Simulation summary

r²SCAN run on BeZn₂CdTe₄ in No. 111 finished: mass density = 5.543 g/cm3, average nearest-neighbour interatomic distance = 2.574 Å, cell length a = 6.136 Å, c = 6.067 Å, average distance from the Te site to its 4 nearest neighbors = 2.651 Å
DD-r2SCANH run on Y₄S₂TeSeH₄ in No. 12, in the La₄S₂TeSeH₄ lattice finished: calculated E_g^dir = 2.872 eV
PBEsol run on Ga₃AlN₃Sb in No. 160 finished: C33 = 199.7 GPa, C44 = 41.36 GPa, ν_VRH = 0.350, polycrystalline longitudinal sound velocity = 5.567 km s⁻¹, shear sound speed (polycrystalline) = 2.674 km s⁻¹, θ_D from elastic constants = 365.3 K
r²SCAN run on YNi2Zn in P63/mmc finished: ΔH_f = -0.4 eV per atom
mBEEF run on Be₂CdPbSe₄ in No. 82 finished: calculated energy gap = 1.3 eV
PET-OMAD-S (machine-learned potential) run on KLaSeTe in R3m finished: ΔH_f = -1.5 eV per atom
r2SCAN+D3(BJ)-ATM run on NaRhS₂ in No. 164, +2% [11-20] uniaxial strain finished: ε_s = 12
r²SCAN run on LaRu₂SiAs in No. 107, -1% (001) biaxial strain (remark: without LO-TO splitting) finished: top zone-centre optical mode = 384 1/cm
r2SCAN+D3(BJ) run on ordered Zr₀.₂₅Ti₀.₇₅Te₂ in No. 166, -1% [1-100] uniaxial strain finished: volume = 29 Å³ per atom
PET-OMat-S (machine-learned potential) run on Cd₂Hg₂SeSTe₂ in No. 6 finished: G_H = 13.44 GPa, Young's modulus E in the Hill approximation = 36.20 GPa, maximum zone-centre vibrational frequency of the computational cell = 229.2 1/cm, E_mix (ref. CdHgSeTe and CdHgSTe, both Pm) = 4.817 meV atom⁻¹, ν_VRH = 0.346, polycrystalline longitudinal sound velocity = 2.999 km s⁻¹
LDA run on SiTe₂ in No. 122 (remark: doubtful: it relaxed to a cell whose proportions differ from the given one's by over 8%) finished: bulk modulus B = 17 GPa
PBEsol run on Pt₂Au₃ in No. 166 finished: DOS near E_F (about ±0.2 eV) = 0.452 states/eV per atom
r²SCAN run on W₂Cu₃Zn in No. 123, in the W₂Ir₃Zn lattice finished: average nearest-neighbour interatomic distance = 2.693 Å, average distance from the Cu site to its 12 nearest neighbors = 2.739 Å
MACE-MPA-0+D3(BJ) (machine-learned potential) run on CaMg₂Se₃ in No. 164 finished: volume = 22 Å³ per atom
PBEsol run on BaSr₃Co₂Pd₂N₂ in No. 69, -0.5% (010) biaxial strain finished: lowest zone-centre optic mode frequency (negative when imaginary) = -33.94 1/cm
PBEsol run on WVGe₂Si₂ in No. 38 finished: DOS near E_F (about ±0.2 eV) = 0.350 states/eV per atom, G_H = 151.3 GPa, Young's modulus E in the Hill approximation = 358.2 GPa, intraband plasma frequency ω_p (isotropic average) = 3.731 eV, product of resistivity and electron mean free path, averaged over directions = 16.71 10⁻¹⁶ Ω m², ν_VRH = 0.184
PET-OMAD-S (machine-learned potential) run on 2H-ZnS, -1% (10-10) biaxial strain finished: directionally averaged lattice thermal conductivity κ_L at room temperature = 42.05 W/(m·K), κ_L (⊥ c, 300 K) = 41.66 W/(m·K), κ_L,c(300 K) = 42.85 W/(m·K), average lattice thermal conductivity of the isotopically pure crystal at room temperature = 48.49 W/(m·K); vs experiment: unstrained ZnS (wurtzite, P63mc): thermal conductivity = 27 W/(m K) (in the basal plane); unstrained ZnS (zincblende, F-43m): thermal conductivity = 0.26 W/(cm K) (300 K)
PBEsol run on WV₂C₂ in No. 166, in the TiV₂C₂ lattice finished: DOS near E_F (about ±0.2 eV) = 0.695 states/eV per atom
PBEsol run on Pd₃AgCu₂ in No. 164, +2.4% [11-20]/[0001] shear strain finished: calculated energy gap = 0.0 eV
r²SCAN run on KN3 in R-3m, +2.25% shear strain between [1-100] and [11-20] finished: calculated E_g^dir = 4.927 eV
PBEsol run on Sc₆CoRu₃Ni₂ in No. 107 finished: bulk modulus B = 138 GPa
r²SCAN run on NbPdZn₂ in No. 123 finished: e-ph resistivity at room temperature (I ∥ ab) = 12.60 uOhm cm, e-ph resistivity at room temperature (I ∥ c) = 18.92 uOhm cm, electron-phonon coupling strength λ = 0.361, electron MFP at room temperature = 9.596 nm
r2SCAN+SOC run on Nb₂Ag in No. 12 finished: DOS near E_F (about ±0.4 eV) = 0.656 states/eV per atom
GAM run on NiSi in No. 12, in the PtSi lattice finished: DOS near E_F (about ±0.2 eV) = 0.557 states/eV per atom, mean magnitude of the group velocity on the Fermi surface = 5.559 10⁵ m/s
PET-MAD-S 1.6 (machine-learned potential) run on Mg₂Y₂Au₂AgZn in No. 115 finished: C44 = 16.17 GPa, ν_VRH = 0.391, polycrystalline longitudinal sound velocity = 3.302 km s⁻¹, shear sound speed (polycrystalline) = 1.396 km s⁻¹, θ_D from elastic constants = 171.4 K
HSE06 run on CuAg₄In₃ in No. 187 finished: calculated energy gap = 0.0 eV
LDA run on PtAl₃ in No. 63 finished: volume = 15 Å³ per atom
r²SCAN run on MgCd2Zn3S6 in Pmm2 finished: mass density = 4.029 g/cm3, average nearest-neighbour interatomic distance = 2.396 Å, cell length a = 3.936 Å, cell parameter along the b axis = 3.939 Å, c = 16.95 Å, average distance from the S site to its 4 nearest neighbors = 2.425 Å
r2SCAN+SOC run on Pt5Au in P4/mmm, +1.2% biaxial strain in the (001) plane finished: DOS near E_F (about ±0.2 eV) = 1.229 states/eV per atom, energy relative to the unstrained structure = 2.568 meV atom⁻¹, average in-plane normal stress (+ tensile, − compressive) = 2.059 GPa
HSE06 run on Mg₃Sc₄Hf in No. 123 finished: DOS near E_F (about ±0.2 eV) = 0.611 states/eV per atom
HSE06 run on HgPb₂Sn₂Te₅ in No. 44 finished: calculated energy gap = 0.0 eV
r²SCAN run on Ti₂S in No. 164 finished: bulk modulus B = 132 GPa